Simulation summary

hydroxylated monoclinic HfO2(-111), with 2.3 terminal OH and 2.3 bridging OH per nm², after adsorbing 0.8 HCl per nm², 1.31 nm² cell by r2SCAN+rVV10 -> mean Bader charge (added H bonded to 1 O) 0.65 e, mean H-O bond length (added H bonded to 1 O) 1.018 Å